Computed values

At the DFT-PBEsol level, AgCa in Cmcm shows a product of λ and the phonons' mean square energy of 42 meV² and a logarithmic mean energy of the phonons that couple of 9.7 meV.